Formula & Symmetry & System & Theory & Remark & Result \\
\hline
baddeleyite-type HfO$_2$ & - & H in an interstitial position paired with a La-for-Hf substitution, N↑ − N↓ equivalent to 1 μB at q = +1 and 0 μB at q = 0, higher-lying local minimum at q = 0 & r2SCAN & one charge would lose its carrier to a band & configuration coordinate displacement ΔQ for the +1/0 transition 3.21 amu^½ Å; ΔR$_{max}$ between charge states +1 and 0 0.17 Å \\
β-Si$_3$N$_4$ & P6$_3$/m & N vacancy paired with a Si-on-N antisite, at N sites with 3 Si neighbors (average 1.73 Å) and 3 Si neighbors (average 1.74 Å), spin moment 1 μB in the +1 charge state and 0 μB in the 0 charge state, with the 0 charge state in a metastable structure & HSE06 & - & configuration coordinate displacement ΔQ for the +1/0 transition 1.51 amu^½ Å; ΔR$_{max}$ between charge states +1 and 0 0.19 Å \\
diamond-cubic Ge & Fd$\bar{3}$m & H in an interstitial position paired with a substitutional C atom, N↑ − N↓ equivalent to 1 μB at q = 0 and 0 μB at q = -1, higher-lying local minimum at q = 0 & DD-r2SCAN & it has rearranged away from the named sites & configuration coordinate displacement ΔQ for the 0/-1 transition 3.58 amu^½ Å; ΔR$_{max}$ between charge states 0 and -1 0.33 Å \\
baddeleyite (ZrO$_2$) & - & Rh-for-Zr substitution, N↑ − N↓ equivalent to 1 μB at q = -4 and 0 μB at q = -5, higher-lying local minimum at q = -5 & r2SCAN & one charge is never the lowest (negative U); it has rearranged away from the named sites; one charge would lose its carrier to a band & configuration coordinate displacement ΔQ for the -4/-5 transition 8.74 amu^½ Å; ΔR$_{max}$ between charge states -4 and -5 0.76 Å \\
diamond cubic Si & Fd-3m & interstitial Ge, net spin 1 μB at charge +1 and 0 μB at charge 0, in a metastable form at charge 0 & r2SCAN & one charge is never the lowest (negative U) & configuration coordinate displacement ΔQ for the +1/0 transition 6.24 amu^½ Å; ΔR$_{max}$ between charge states +1 and 0 0.71 Å \\
wurtzite GaN & - & Hg-for-Ga substitution, net magnetization 1 μB (q = 0), 0 μB (q = -1) & HISS & - & configuration coordinate displacement ΔQ for the 0/-1 transition 2.51 amu^½ Å; ΔR$_{max}$ between charge states 0 and -1 0.15 Å \\
InGaZnO$_4$ & P2/m & S-for-O substitution, ordered-cation cell, O site, neighbours 2 Ga + 2 Zn, d$_{avg}$ = 1.99 Å, M = 1 μB (q = +3), M = 0 μB (q = +2), metastable at q = +3 & DD-r2SCAN & one charge is never the lowest (negative U); an unsure charge correction & configuration coordinate displacement ΔQ for the +3/+2 transition 4.92 amu^½ Å; ΔR$_{max}$ between charge states +3 and +2 0.38 Å \\
beta-Ga2O3 & C2/m & Ag on Ga's site, on the Ga site with 6 O neighbours at a mean 2.00 Å, net spin 1 μB at charge -1 and 0 μB at charge -2 & r2SCAN & - & configuration coordinate displacement ΔQ for the -1/-2 transition 4.00 amu^½ Å; ΔR$_{max}$ between charge states -1 and -2 0.33 Å \\
4H-SiC & - & Pt-for-Si substitution, h configuration on the Si sublattice, M(q = -1) = 3 μ_B, M(q = -2) = 2 μ_B & HISS & - & configuration coordinate displacement ΔQ for the -1/-2 transition 0.75 amu^½ Å; ΔR$_{max}$ between charge states -1 and -2 0.08 Å \\
α-quartz SiO$_2$ & P3$_2$21 & H in an interstitial position paired with a Ga-for-Si substitution, N↑ − N↓ equivalent to 1 μB at q = -1 and 0 μB at q = -2, higher-lying local minimum at q = -2 & HSE06 & it has rearranged away from the named sites; one charge is never the lowest (negative U); the pair isn't bound at some charges & configuration coordinate displacement ΔQ for the -1/-2 transition 7.53 amu^½ Å; ΔR$_{max}$ between charge states -1 and -2 0.55 Å \\
zircon-type HfSiO$_4$ & - & P-for-Si substitution, net magnetization 1 μB (q = -4), 0 μB (q = -5) & r2SCAN & it has rearranged away from the named sites; one charge is never the lowest (negative U); an unsure charge correction & configuration coordinate displacement ΔQ for the -4/-5 transition 6.08 amu^½ Å; ΔR$_{max}$ between charge states -4 and -5 0.69 Å \\
alpha-Al$_2$O$_3$ & R$\bar{3}$c & Hf-for-Al substitution, net magnetization 0 μB (q = -1), 1 μB (q = -2) & DD-r2SCAN & - & configuration coordinate displacement ΔQ for the -1/-2 transition 2.37 amu^½ Å; ΔR$_{max}$ between charge states -1 and -2 0.21 Å \\
wurtzite AlN & - & N-on-Al antisite, N↑ − N↓ equivalent to 1 μB at q = -3 and 0 μB at q = -4, higher-lying local minimum at q = -3 & r2SCAN & an unsure charge correction & configuration coordinate displacement ΔQ for the -3/-4 transition 4.86 amu^½ Å; ΔR$_{max}$ between charge states -3 and -4 0.82 Å \\
CuAu-I ordered InGaAs$_2$ & - & Pt-for-Ga substitution, net magnetization 0 μB (q = +1), 1 μB (q = 0) & DD-r2SCAN & the spin is unsure & configuration coordinate displacement ΔQ for the +1/0 transition 1.67 amu^½ Å; ΔR$_{max}$ between charge states +1 and 0 0.06 Å \\
interstitial O near the interface of amorphous Al2O3 on amorphous InGaZn4O7 & - & 2.3 Å into the amorphous Al2O3 from interface 2, bonded to 3 Al at charge 0, bonded to 3 Al at charge -2 & HSE06 & one site in one model; the defect moves or rebonds away from this site; not converged with the cell's size; this method missed its lab check; includes rebonding & configuration coordinate displacement ΔQ for the 0/-2 transition 14.2 amu^½ Å \\
zinc-blende SiGe & - & Si vacancy paired with a B-for-Ge substitution, alloy with ordered site occupancy, spin-only moment 1 μ_B at charge state 0, 2 μ_B at charge state -1 & HISS & the spin is unsure & configuration coordinate displacement ΔQ for the 0/-1 transition 3.41 amu^½ Å; ΔR$_{max}$ between charge states 0 and -1 0.21 Å \\
sinoite (Si$_2$N$_2$O) & - & Sn-for-Si substitution, net magnetization 1 μB (q = -1), 0 μB (q = -2) & HSE06 & one charge is never the lowest (negative U) & configuration coordinate displacement ΔQ for the -1/-2 transition 5.39 amu^½ Å; ΔR$_{max}$ between charge states -1 and -2 0.86 Å \\